Computed values

Compound & Symmetry & Case & expt. & Functional & Remark & Result \\
\hline
MgSnAs$_{2}$ & R3m & (11$\bar{2}$0) slab, t$_{film}$ = 6.5 Å & - & DFT-PBE & - & surface energy σ 0.51 J/m2 \\
Sn$_{2}$Si$_{3}$CGe$_{4}$ & Imm2 & (0 1 0) slab, t$_{film}$ = 6.0 Å & - & DFT-PBEsol & - & vacuum work function 4.82 eV \\
Cs2Rb2Au7Sn2 & R3m & - & - & DFT-r2SCAN & - & mean atomic volume 31.1 A^3/atom \\
MgAu2PbSn2 & R3m & - & - & DFT-PBEsol & - & density of electronic states g(E) within roughly 0.4 eV on either side of the Fermi level 0.403 states/eV per atom; Hill shear modulus 19.52 GPa; modulus of elasticity (Hill average) 53.55 GPa; C$_{11}$ 98.83 GPa; C$_{12}$ 58.11 GPa; C$_{13}$ 58.63 GPa \\
Mg2SnSiN4 & I-4 & - & - & DFT-PBE & - & effective mass of electrons 0.25 m_0 \\
WMo$_{3}$Se$_{3}$Te$_{5}$ & Pm & neutral $\mathrm{V_{Se}}$ (next to 2 Mo and 1 W), 24-atom simulation cell & - & PBE+D3(BJ) & - & density of electronic states g(E) within roughly 0.4 eV on either side of the Fermi level 0.373 states/eV per atom \\
MnBi$_{2}$Te$_{4}$ & R$\bar{3}$m & freestanding sheet, layer number N = 1 & - & r2SCAN+rVV10 & not the ground state & E$_{vac}$ − E$_{CBM}$ 3.96 eV \\
NaLiCoAlO4 & Cm & - & - & PBEsol0 & - & calculated energy band gap 5.13 eV \\
ordered Zr$_{0.5}$Ti$_{0.5}$O$_{2}$ & C2/m & (1 0 0) slab, t$_{film}$ = 18.2 Å & - & DFT-PBEsol & - & surface energy σ 0.93 J/m2 \\
MnCoAl$_{2}$ & P4/mmm & - & - & DFT (LDA) & - & density of electronic states g(E) within roughly 0.4 eV on either side of the Fermi level 0.738 states/eV per atom; spin polarization around the Fermi energy -49.80 %; highest spin magnetic moment among all atomic sites 1.904 μB \\
W2GeSi3 & Pm & - & - & DFT-PBEsol & - & a-axis lattice constant 4.565 Å; b-axis length 4.570 Å; cell length c 7.915 Å \\
Li$_{5}$TiP$_{3}$ & P$\bar{1}$ & neutral $\mathrm{V_{Ti}}$, 36-atom simulation cell & - & DFT-PBEsol & - & total spin moment m$_{s}$ of the cell 1.999 μB; highest spin magnetic moment among all atomic sites 0.263 μB \\
GeP & C2/m & - & - & PBE+D3(BJ) & - & hole effective mass (harmonic mean over directions) 0.173 m_0 \\
CdHg$_{2}$Te$_{3}$ & Imm2 & - & - & PET-OMat-S+D3(BJ) (machine-learned potential) & - & mean atomic volume 35.0 A^3/atom \\
SnPt$_{2}$SSe$_{5}$ & Cm & - & - & PBE+D3(BJ) & - & avg. interlayer spacing 5.209 Å \\
Ti$_{4}$CN$_{3}$ & P4/mmm & $\mathrm{S_{N}}$ (site 2 of 2), 1 out of 12 & - & MACE-MPA-0 (machine-learned potential) & - & ΔE$_{sub}$ 2.39 eV \\
ordered GaAs$_{0.8}$Sb$_{0.2}$ & Imm2 & (1 0 0) slab, t$_{film}$ = 4.1 Å & - & DFT-PBEsol & - & ionization potential 5.17 eV \\
LuAu$_{2}$In & Fm$\bar{3}$m & (1 1 0) slab, t$_{film}$ = 9.8 Å & - & DFT-r2SCAN & doubtful: it includes the strain energy of another functional's geometry & surface energy σ 1.04 J/m2 \\
HgSe & P3$_{2}$21 & (10$\bar{1}$0) slab, t$_{film}$ = 4.9 Å & HgSe (F-43m): ionisation energy = 5.8 eV (photoelectric threshold) & HSE06@PBE & - & ionization potential 5.84 eV \\
B20 RuSi & - & - & RuSi (phase not stated): formation enthalpy = -15.9 kcal/mol (298 K) & RPBE & doubtful: it includes the strain energy of another functional's geometry & heat of formation -0.60 eV/atom \\
rutile GeO2 & P42/mnm & (001) surface, 5.8 Å film & - & DFT-PBEsol & - & surface energy σ 1.48 J/m2 \\
Al$_{3}$PSb$_{2}$ & Imm2 & (1 0 0) slab, t$_{film}$ = 8.4 Å & - & LAK & - & ionization potential 5.38 eV \\
Zn3S2Se & P3m1 & neutral Zn vacancy (next to 4 S), 24-atom cell & - & DFT-PBEsol & doubtful: the moment doesn't fit the electron count, so bands are partly filled on this k-mesh & total spin moment m$_{s}$ of the cell 0.774 μB; highest spin magnetic moment among all atomic sites 0.094 μB \\
wurtzite GaN & P6$_{3}$mc & (10$\bar{1}$0) slab, t$_{film}$ = 5.5 Å & bulk GaN (P63mc): band gap = 3.39 eV (bulk) & DFT-PBEsol & - & calculated energy band gap 1.92 eV \\